First-principles data

crystal, symmetry, case, experiment, theory, remark, result
orthorhombic Sc₈BiSbTe₆, Immm, -, -, r²SCAN, -, density of electronic states g(E) within roughly 0.4 eV on either side of the Fermi level 0.671 states/eV per atom; energy relative to the composition-weighted average of Sc₄SbTe₃ and Sc₄BiTe₃ in their Cmmm forms 0.092 meV/atom
monoclinic Hg₇Se₂Te₅, Cm, -, -, r²SCAN, -, unit-cell edge length a 7.924 Å; b-axis lattice constant 4.575 Å; c-axis lattice parameter 26.22 Å
orthorhombic Hf₂N₂Se, Immm, "(100) face, 7.1 Å film", -, HSE06, -, conduction band minimum below the vacuum level 2.32 eV
trigonal GaAl₂BP₄, P3m1, "(11-20) face, 9.2 Å film", -, HSE06, -, theoretical minimum direct band gap 1.873 eV
Ir2Co4Pt, Imm2, "(100) surface, 5.2 Å film", -, PBEsol, -, workfunction 4.81 eV
trigonal Zr₂NbCN₂, P-3m1, "point defect Si_C, 11.1% Si", -, r²SCAN, -, density of electronic states g(E) within roughly 0.4 eV on either side of the Fermi level 0.316 states/eV per atom
monoclinic Ga₄Al₂AsSb₅, C2, "(100) face, 19.2 Å film", -, PBEsol, -, conduction band minimum below the vacuum level 4.19 eV
orthorhombic ScPdP, Pnma, -, -, MACE-MPA-0 (machine-learned potential), without LO-TO splitting, highest Γ-point phonon frequency 296 cm-1
Cs2SnBr4I2, I4/mmm, "(100) surface, 11.9 Å film", -, HISS, -, VBM depth below vacuum 7.39 eV
w-AlN, -, "point defect Cl_N, 1 in 36", "undoped AlN (wurtzite, P63mc): band gap = 6.0 eV (300 K)", r²SCANh, -, theoretical largest energy gap near the Fermi level 4.938 eV
orthorhombic TiNiP, Pnma, -, -, r²SCAN, -, unit-cell edge length a 6.039 Å; b-axis lattice constant 3.555 Å; c-axis lattice parameter 6.879 Å
rhombohedral InBiTe₂, R3m, -, -, SevenNet-0 (machine-learned potential), -, G_VRH 9.90 GPa; VRH Young's modulus 26.53 GPa; second-order elastic constant C11 41.13 GPa; second-order elastic constant C12 21.20 GPa; second-order elastic constant C13 21.17 GPa; second-order elastic constant C33 38.82 GPa
rhombohedral Re₃SnS₄Te₄, R3m, "point defect Se_S (next to 3 Re), 1 in 16", -, rev-vdW-DF2, doubtful: it includes the strain energy of another functional's geometry, substitutional energy 0.59 eV
tetragonal La₂Rh₄AuAs₃, P-4m2, "point defect V_Rh× (site 2 of 3), 30-atom cell, from the pure elements", -, HSE06, doubtful: it includes the strain energy of another functional's geometry, ΔEf 1.70 eV
pyroxene-type BiGaO₃, -, "(001) face, 19.8 Å film", -, vdW-DF, doubtful: it includes the strain energy of another functional's geometry, surface formation energy 1.32 J m⁻²
trigonal Mg₂SeI₂, P-3m1, "two-dimensional structure, 1 layer", -, rVV10, -, cleaving energy 0.28 J m⁻²